DFT results

## amorphous In-Ga-Zn-O (In:Ga:Zn = 3:1:1), metal with a share of the trapped electrons at an O vacancy (charge 0)
LAK on r2SCAN geometries results
remark: such values missed their lab check; a learned potential made the glass; some sites may ionize in a larger cell; some sites include a lasting rearrangement of the glass
mean abs(C_Q) of ⁷¹Ga for 11 sites with Ga as that atom: 17.1 MHz
lowest absolute value of e²qQ/h (C_Q) for ⁷¹Ga among 11 such sites occupied by gallium: 9.3 MHz
greatest absolute value of e²qQ/h (C_Q) for ⁷¹Ga among 11 such sites occupied by gallium: 27.6 MHz
SD (1σ) of absolute ⁷¹Ga C_Q values (11 Ga sites): 5.4 MHz
average absolute ⁷¹Ga C_Q of the 7 Ga sites with 3 O bonds: 14.9 MHz
average absolute ⁷¹Ga C_Q of the 4 Ga sites with 4 O bonds: 20.8 MHz

## amorphous In-Ga-Zn-O (In:Ga:Zn = 2:1:1), nearest metal to an H on metal at an O vacancy holding one H (charge +1)
HSE06 on r2SCAN geometries results
remark: such values missed their lab check; a learned potential made the glass
mean abs(C_Q) of ⁷¹Ga for 8 sites with Ga as that atom: 19.3 MHz
lowest absolute value of e²qQ/h (C_Q) for ⁷¹Ga among 8 such sites occupied by gallium: 6.3 MHz
greatest absolute value of e²qQ/h (C_Q) for ⁷¹Ga among 8 such sites occupied by gallium: 27.5 MHz
SD (1σ) of absolute ⁷¹Ga C_Q values (8 Ga sites): 6.6 MHz

## amorphous gallium zinc oxide with an atomic Ga:Zn ratio of 2:1, metal with a share of the trapped electrons at an O vacancy holding one H (charge -1; with two electrons trapped on metals)
LAK on r2SCAN geometries results
remark: such values missed their lab check; a learned potential made the glass; some sites may ionize in a larger cell; some sites include a lasting rearrangement of the glass
greatest absolute value of e²qQ/h (C_Q) for ⁷¹Ga among 40 such sites occupied by gallium: 43.3 MHz
SD (1σ) of absolute ⁷¹Ga C_Q values (40 Ga sites): 6.6 MHz
mean magnitude of the ⁷¹Ga quadrupole coupling constant C_Q over the 3 sites bonded to 2 O and 1 H: 33.7 MHz
average absolute ⁷¹Ga C_Q of the 32 Ga sites with 3 O bonds: 25.3 MHz
mean magnitude of the ⁷¹Ga quadrupole coupling constant C_Q over the 3 sites bonded to 3 O and 1 H: 23.1 MHz

## amorphous In-Ga-Zn oxide (In:Ga:Zn = 1:1:2), metal with a share of the trapped electrons at an O vacancy (charge 0)
LAK on r2SCAN geometries results
remark: such values missed their lab check; a learned potential made the glass; some sites include a lasting rearrangement of the glass
mean abs(C_Q) of ⁷¹Ga for 22 sites with Ga as that atom: 19.5 MHz
lowest absolute value of e²qQ/h (C_Q) for ⁷¹Ga among 22 such sites occupied by gallium: 7.6 MHz
greatest absolute value of e²qQ/h (C_Q) for ⁷¹Ga among 22 such sites occupied by gallium: 54.3 MHz
SD (1σ) of absolute ⁷¹Ga C_Q values (22 Ga sites): 9.8 MHz